DFT results

orthorhombic Mg₄La₂NiAu (space group #38), neutral La interstitial (Laᵢ), pure-element reservoirs, 32-atom supercell
functional: r²SCAN+SOC
formation energy E_f: 2.52 eV

orthorhombic ScZnIn₂ (space group #63), neutral H interstitial defect (Hᵢ), pure-element reservoirs, 32-atom supercell
functional: HSE06
remark: doubtful: it includes the strain energy of another functional's geometry
formation energy E_f: 0.50 eV

Y4CNO2 (space group I4/mmm), neutral N interstitial, 32-atom cell, from the pure elements
functional: SOGGA
remark: doubtful: it includes the strain energy of another functional's geometry
formation energy E_f: -0.31 eV

monoclinic YAgAl₂ (space group #12), neutral missing Y atom (v_Y) (20-fold site), pure-element reservoirs, 36-atom supercell
functional: HSE06
remark: doubtful: it includes the strain energy of another functional's geometry
formation energy E_f: 3.30 eV

ZnGa3Al12 (space group P4/mmm), neutral Ga vacancy (site 2 of 2), 32-atom cell, from the pure elements
functional: r²SCAN+SOC
remark: doubtful
formation energy E_f: 0.42 eV

WMoS3Se (space group Imm2), neutral W vacancy, 24-atom cell, from the pure elements
functional: r²SCAN+D3(BJ)-ATM
formation energy E_f: 5.32 eV

monoclinic MgY₈S₄ (space group #12), neutral C interstitial defect (Cᵢ), pure-element reservoirs, 26-atom supercell
functional: r²SCAN+D3(BJ)
formation energy E_f: -1.17 eV

triclinic Ta₂Sn₃Se₁₀ (space group #2), neutral missing Se atom (v_Se) (site 2 of 5), pure-element reservoirs, 30-atom supercell
functional: rVV10
formation energy E_f: 1.83 eV

monoclinic NiAg₄Al₅ (space group #6), neutral Ni-on-Al antisite (Ni_Al) (site 1 of 5), pure-element reservoirs, 40-atom supercell
functional: MACE-MPA-0 (machine-learned potential)
formation energy E_f: -0.23 eV

monoclinic Hf₃Zr₄N₇ (space group #12), neutral H interstitial defect (Hᵢ), pure-element reservoirs, 42-atom supercell
functional: HSE06
remark: doubtful: it includes the strain energy of another functional's geometry
formation energy E_f: 1.31 eV

monoclinic Cd₄HgS₂Se₃ (space group #8), neutral missing Se atom (v_Se) (next to 3 Cd and 1 Hg), pure-element reservoirs, 30-atom supercell
functional: PET-OMat-S (machine-learned potential)
formation energy E_f: 1.74 eV

hexagonal Zr₃MnAl₃Si₂ (space group #189), neutral missing Zr atom (v_Zr), pure-element reservoirs, 27-atom supercell
functional: r2SCAN
formation energy E_f: 2.33 eV

monoclinic MgH₄O₂At₂ (space group #12), neutral missing O atom (v_O), pure-element reservoirs, 36-atom supercell
functional: HSE06
formation energy E_f: 3.67 eV

trigonal RuCu₈Al₃ (space group #156), neutral missing Al atom (v_Al) (next to 5 Cu and 3 Ru), pure-element reservoirs, 48-atom supercell
functional: PBEsol
formation energy E_f: 2.07 eV

orthorhombic MgZnO₂ (space group #26), neutral H interstitial defect (Hᵢ), pure-element reservoirs, 32-atom supercell
functional: MS0
remark: doubtful: it includes the strain energy of another functional's geometry
formation energy E_f: 1.98 eV

Sc5PdNi4 (space group P4/mmm), neutral Ni vacancy (site 2 of 2), 40-atom cell, from the pure elements
functional: PET-OMat-S (machine-learned potential)
formation energy E_f: 1.37 eV

monoclinic BaMg₄In₈ (space group #12), neutral Mg interstitial (Mgᵢ), pure-element reservoirs, 26-atom supercell
functional: HSE06
remark: doubtful: it includes the strain energy of another functional's geometry
formation energy E_f: 0.96 eV

Ta2W2S7Te (space group P3m1), neutral S vacancy (site 5 of 7), 36-atom cell, from the pure elements
functional: optB88-vdW
remark: doubtful: it includes the strain energy of another functional's geometry
formation energy E_f: 3.23 eV

tetragonal Cs₃MnI₅ (space group #140), neutral missing Cs atom (v_Cs) (11-fold site), pure-element reservoirs, 36-atom supercell
functional: optPBE-vdW
remark: doubtful: it includes the strain energy of another functional's geometry
formation energy E_f: 4.06 eV

orthorhombic In₃AlSb₄ (space group #38), neutral missing In atom (v_In) (site 2 of 2), pure-element reservoirs, 32-atom supercell
functional: r²SCAN+D3(BJ)-ATM
remark: doubtful
formation energy E_f: 2.77 eV

tetragonal La₂CoNiN (space group #123), neutral Co-on-La antisite (Co_La), pure-element reservoirs, 30-atom supercell
functional: MACE-MPA-0 (machine-learned potential)
remark: doubtful: the cell's symmetry or starting geometry may have kept it from a lower structure
formation energy E_f: 3.63 eV

trigonal BiSb₅Se₃Te₆ (space group #156), neutral Se-on-Te antisite (Se_Te) (site 5 of 6), pure-element reservoirs, 45-atom supercell
functional: MACE-MPA-0+D3(BJ) (machine-learned potential)
formation energy E_f: -0.14 eV

monoclinic ZrSnPtS₆ (space group #8), neutral missing Zr atom (v_Zr), pure-element reservoirs, 36-atom supercell
functional: HSE06
remark: doubtful: it includes the strain energy of another functional's geometry
formation energy E_f: 8.26 eV

In4Se3S (space group Imm2), neutral In-on-Se antisite (site 1 of 3), 32-atom cell, from the pure elements
functional: rVV10
formation energy E_f: 2.10 eV